Calculated properties

According to evGW@r²SCAN, RbAsTe2 in R3m has a computed minimum direct band gap of 1.889 eV.

According to RS-DDH, ZrSnSSe3 in P3m1 has a computed minimum direct band gap of 1.735 eV.

At the HSE06 level, ZnSiN2 in R-3m shows a computed minimum direct band gap of 4.383 eV and a direction-averaged hole mass m_h (harmonic mean) of 0.631 m0.

According to GGA-PBEsol, MgCu2GeTe3Se in Cm (remark: doubtful: the gap is so narrow that the bands may be crossed or inverted) has a computed minimum direct band gap of 0.123 eV.